Computed values

clean (110) facet of RuAl, ordered monolayer of the sulfonic acid C12H26O3S (R-SO3H → RSO3* + ½ H2, R = dodecyl), areal density 3.99 nm⁻², 1-molecule supercell
functional: rev-vdW-DF2
remark: this kind of calculation missed its lab check; r2SCAN+rVV10's magnetism here may be an artefact; such changes were mostly too negative
work-function modification Δϕ due to the coating: -2.50 eV